DFT results

W(110) (clean surface), surface W atom (bonded to 10 W, and to Cl and Mo of the adsorbate; level with the adsorbate-free surface's top heavy atom; one of 2 alike) beside reacted MoO2Cl2 (split into ClMoO2 (on W) and Cl (on W)), θ = 0.88 nm⁻²
functional: RPBE ΔSCF on r2SCAN+rVV10 geometries
remark: its lab check passed, but had no case like this; other products may be lower
BE(W 4f7/2) relative to the Fermi edge with single-line experimental calibration: 31.15 eV
W 4f7/2 relative binding energy (substrate line set to zero): -0.24 eV